Simulation summary

uncovered (111) face of iridium, surface Ir atom (bonded to 9 Ir, and to Cl and Si of the adsorbate; 0.1 Å above the adsorbate-free surface's top heavy atom) beside reacted Si2Cl6 (split into Cl2Si (on Ir), Cl3Si (on Ir) and Cl (on Ir)), adsorption density 0.98 nm⁻² by PBEsol ΔSCF on r²SCAN+rVV10 geometries (remark: its lab check passed, but had no case like this; other products may be lower) -> iridium 4f7/2 electron binding energy below the Fermi level after calibration against a single experimental peak 60.48 eV, XPS chemical shift of Ir 4f7/2 from the substrate component -0.32 eV